Simulation summary

We ran LDA on the point defect Ga_{In}^0 in Ga2InAs2Sb (Cm) ((001) biaxial strain ε = -1% (indexed on the ordered crystal's axes), 30 atoms per cell) and found that its calculated occupied-unoccupied gap is 0.000 eV. When a slab model of the (001) surface of Ta (t ≈ 10 Å, outermost Ta atoms replaced with Au) is calculated with PBEsol, the DOS within ~0.2 eV of EF is 0.938 states/eV per atom. When a sheet of In2SeS (Cm) (2 layers) is calculated with PBE+D3(BJ), the electron effective mass is 0.18 m₀. When a neutral O vacancy in MgO (Fm-3m) (54-atom cell, Mg-rich) is calculated with PBE, the E_form is 1.24 eV. We ran r2SCAN+rVV10 on the point defect F_{O} (site 16 of 16) in Mo4SrBa3O16 (P1) (1 of 32 replaced) and found that its total spin moment ms of the cell is 1 Bohr magnetons and its largest on-site spin moment is 0.404 Bohr magnetons. We ran LDA on perovskite MnCaO3 (Pnma) (remark: not the ground state) and found that its largest on-site spin moment is 2.579 Bohr magnetons. In experiments on it, the ordered moment is 2.7 μB (perovskite, for Mn, 97% of Mn as Mn4+). We ran PBEsol on the (10-10) surface of Mg2SnS3 (P-3m1) (16.4 Å film) and found that its VBM depth below vacuum is 3.94 eV. We ran PBE on a slab model of the (001) surface of Sn2AgLi2 (slab thickness of about 10 Å, indexed in the ordered cell, Li atoms nearest the surface replaced with Cd) and found that its calculated electronic band gap is 0.00 eV. When a (0001)-oriented surface of hcp Tb (P6_3/mmc) (t_film = 5.6 Å) is calculated with PBEsol, the DOS within ~0.2 eV of EF is 7.450 states/eV per atom, the degree of spin polarisation around EF is -76.85 % and the largest on-site spin moment is 5.829 Bohr magnetons. When Bi substituting for W in WMoS3Se (P3m1) (1 in 4) is calculated with PW91 (remark: doubtful: it includes the strain energy of another functional's geometry), the energy of substitution is 5.64 eV. When CaSnTe2 (P4/mmm) is calculated with PBE, the calculated electronic band gap is 0.35 eV. When the point defect P_{C} in Si2CGe (P3m1) (1 of 9 replaced) is calculated with PBE+D3(BJ), the DOS within ~0.4 eV of EF is 0.146 states/eV per atom. We ran EAM (force field) on W2TaTi (Cmm2) and found that its bulk modulus B is 204 GPa. When Li4Sn3GeN4O4 (P1) is calculated with PBE+D3, the direction-averaged hole mass mh (harmonic mean) is 0.833 m₀. We ran PBEsol on a (010)-oriented surface of α-V2O5 (t_film = 5.8 Å) and found that its calculated electronic band gap is 1.58 eV. Experimentally, bulk V2O5 (Pmmn) has a band gap of 2.23 eV. We ran MACE-MPA-0+D3(BJ) (machine-learned potential) on Si3GeO8 (C2/m) and found that its enthalpy of formation is -2.64 eV per atom.